We ran DFT-HSE06 on C-doped tetragonal (P42/nmc) ZrO2 with C on 3.12% of anion sites and charge-compensating O vacancies on 3.12% of O sites (fully relaxed Zr32C2O60 supercell) (remark: not checked against measurements) and found that its theoretical energy band gap (counting any defect levels) is 3.83 eV.
When ZrO2 (polar orthorhombic, No. 29) doped with Sc and Mo on 12.5% and 6.25% of the cation sites respectively (zero stress, single Zr26Sc4Mo2O64 SQS, homogeneous polarization switching via the tetragonal phase) is calculated with HSE06 on r2SCAN+rVV10 geometries, the theoretical energy band gap (at the transition state) is 3.30 eV.
When a bilayer of GaSe-type GaInS2 (S-In-Ga-S from the bottom) on HfSe2 in AbC BccB stacking (site letters run upward, cations lowercase and anions uppercase, layers constrained to equal in-plane lattice constants) is calculated with HSE06 on r2SCAN+rVV10 geometries (remark: not checked against measurements), the theoretical energy band gap is 1.20 eV.
When antipolar orthorhombic (Pbca) ZrO2 with Zn on 3.12% of the cation sites and Mo on 3.12% of the cation sites (stress-free, one quasi-random Zr30ZnMoO64 cell) is calculated with HSE06 on r2SCAN+rVV10 geometries (remark: not checked against measurements), the theoretical energy band gap (counting any defect levels) is 3.10 eV.
When polar orthorhombic (Pca21) HfO2 with Lu on 6.25% of the cation sites and compensating vacancies on 1.56% of the O sites ((001) film at -2% biaxial strain, one quasi-random Hf30Lu2O63 cell, uniform polarization reversal with oxygen crossing the cation planes, through Pbcm) is calculated with HSE06 on r2SCAN+rVV10 geometries, the theoretical energy band gap (at the transition state) is 4.60 eV.
When perovskite SrZrO3 with 1 Ce for Zr in 8 formula units (stress-free, space group P-1) is calculated with HSE06 on r2SCAN+rVV10 geometries (remark: not checked against measurements), the theoretical energy band gap is 4.60 eV.
When yttrium-doped bulk AlN in the graphite-like hexagonal phase (sheets held planar, 25% doping on a cation basis, dopants filling neighboring sheets one by one) (fully relaxed Al36Y12N48 supercell) is calculated with DFT (LDA) (remark: the same calculation in HSE06 missed its lab check), the theoretical energy band gap (counting any defect levels) is 1.51 eV.
We ran DFT-HSE06 on wurtzite ZnO with Al on 4.17% of the cation sites and compensating vacancies on 2.08% of the cation sites (stress-free, one quasi-random Zn45Al2O48 cell) (remark: this method missed its lab check) and found that its theoretical energy band gap (counting any defect levels) is 2.24 eV.
When Zn-Hf co-doped wurtzite GaN with 8.33% Zn and 8.33% Hf on the cation sites ((0001) film with εxx = εyy = -2% in the film plane, one Ga40Zn4Hf4N48 SQS supercell, all dipoles reversed together via the layered hexagonal structure) is calculated with HSE06 on r2SCAN+rVV10 geometries, the theoretical energy band gap (at the transition state) is 2.80 eV.
We ran HSE06 on r2SCAN+rVV10 geometries on gadolinium-doped ZrO2 in the polar Pca2_1 phase, Gd on 12.5% of cation sites with compensating V_O on 3.12% of O sites (in-plane lattice fixed to the polar phase's (111) plane at 0% biaxial strain, most stable orientation of this phase, one Zr28Gd4O62 special quasirandom structure) (remark: not checked against measurements; 4f levels left out) and found that its theoretical energy band gap (counting any defect levels) is 5.01 eV.
We ran DFT-PBEsol on the 8-formula-unit perovskite BaZrO3 cell containing 2 Al in place of Zr and 1 vacant O site (lowest-energy configuration found, zero stress, space group Amm2) (remark: not checked against measurements) and found that its theoretical energy band gap is 3.02 eV.
When an NbOI2-type monolayer of NbOI2 (at +4% biaxial strain, relaxed from a polar start) is calculated with DFT-PBEsol (remark: not checked against measurements), the theoretical energy band gap is 0.97 eV.
When erbium-doped ZrO2 in the polar Pca2_1 phase, Er on 6.25% of cation sites with compensating V_O on 1.56% of O sites (in-plane lattice fixed to the polar phase's (111) plane at 0% biaxial strain, most stable orientation of this phase, one Zr30Er2O63 special quasirandom structure) is calculated with DFT (LDA) (remark: not checked against measurements; 4f levels left out), the theoretical energy band gap (counting any defect levels) is 3.31 eV.
We ran r2SCAN+rVV10 on hafnium-doped zinc blende ZnO, 2.08% of cation sites, with vacancy compensation on 2.08% of cation sites (zero stress, one Zn46HfO48 special quasirandom structure (SQS)) (remark: the same calculation in HSE06 missed its lab check) and found that its theoretical energy band gap (counting any defect levels) is 1.06 eV.
We ran DFT (LDA) on a bilayer of α-In2Se3-type Al2Se3 (fourfold side up) on α-In2Se3-type Al2Se3 (fourfold side down) in AbBcA CaBbC stacking (stacking sequence read from the bottom up, capital letters denote anions) (remark: not checked against measurements) and found that its theoretical energy band gap is 1.39 eV.
We ran HSE06 on r2SCAN+rVV10 geometries on layered hexagonal (held flat) Al0.75Sc0.25N with As on 2.08% of the anion sites (stress-free, one quasi-random Al36Sc12N47As cell) (remark: this method missed its lab check) and found that its theoretical energy band gap (counting any defect levels) is 2.57 eV.